DFT results

| Formula | Symmetry | Case | Method | Volume [Å³ per atom] |
|---|---|---|---|---|
| GST (Ge2Sb2Te5) | Cm, No. 8 | +2% (001) biaxial strain | CHGNet 0.3.0 (machine-learned potential) | 31.9 |
| ordered HfSn0.5Si0.5O4 | Pmmm, No. 47 | - | SevenNet-0 (machine-learned potential) | 11.5 |
| TaRuC2 | P-6m2 | at 3 GPa | PET-OMat-S (machine-learned potential) | 10.4 |
| K4CdP2 | R-3m | +2% uniaxial strain along [0001] | revPBE+D3(BJ) | 35.3 |